Simulation summary

When ScPd$_{3}$/Ge (100) is calculated with r2SCAN, the interfacial energy is 0.30 J m-2. When Zr$_{2}$Rh/AlGaAs$_{2}$ (001) is calculated with r2SCAN, the interfacial energy is -0.25 J m-2. When TiP/α-Ga$_{2}$O$_{3}$ (0001) is calculated with r2SCAN, the interfacial energy is -1.15 J m-2. When NbRh/AlN (0001) is calculated with r2SCAN, the interfacial energy is 1.93 J m-2. When Zr$_{2}$Ni/ZnO (000-1) is calculated with r2SCAN, the interfacial energy is -6.96 J m-2. When YAs on 6H-SiC(000-1) is calculated with r2SCAN, the interfacial energy is 2.50 J m-2. When CuZn on GaN(000-1) is calculated with r2SCAN, the interfacial energy is 1.38 J m-2. When NbAl$_{3}$/AlP (001) is calculated with r2SCAN, the interfacial energy is 1.28 J m-2. When Os/Si (111) is calculated with r2SCAN, the interfacial energy is 1.00 J m-2. We ran r2SCAN on Cr3Ga on GaN(000-1) and found that its interfacial energy is 2.41 J m-2. We ran r2SCAN on Re/GaN (0001) and found that its interfacial energy is 2.18 J m-2. When TiS/CdZnTe$_{2}$ (001) is calculated with r2SCAN, the interfacial energy is 0.77 J m-2. When ReO$_{3}$/AlGaSb$_{2}$ (001) is calculated with r2SCAN, the interfacial energy is -2.64 J m-2. We ran r2SCAN on PtZn/3C-SiC (110) and found that its interfacial energy is 2.15 J m-2. When Ni$_{2}$Si/Si (100), with segregated Cl is calculated with r2SCAN, the interfacial energy is 1.13 J m-2. When Zr$_{3}$Au/InGaP$_{2}$ (110) is calculated with r2SCAN, the interfacial energy is -1.19 J m-2. When Zr$_{2}$Pd/ZnO (000-1) is calculated with r2SCAN, the interfacial energy is -4.38 J m-2. When Lu$_{3}$Si$_{5}$/β-Ga$_{2}$O$_{3}$ (001) is calculated with r2SCAN, the interfacial energy is -2.42 J m-2. We ran r2SCAN on NiZn/ZnTe (110) and found that its interfacial energy is 1.11 J m-2. We ran r2SCAN on Sc$_{3}$Si$_{5}$/ZnO (000-1) and found that its interfacial energy is -4.00 J m-2. We ran r2SCAN on CoAl/InGaP$_{2}$ (110) and found that its interfacial energy is 1.32 J m-2. When PdCu3 on Ge(110) is calculated with r2SCAN, the interfacial energy is 0.64 J m-2. When PdTe$_{2}$/AlN (0001) is calculated with r2SCAN, the interfacial energy is 1.99 J m-2. We ran r2SCAN on WSi$_{2}$/Si (111), with segregated Pd and found that its interfacial energy is 1.38 J m-2.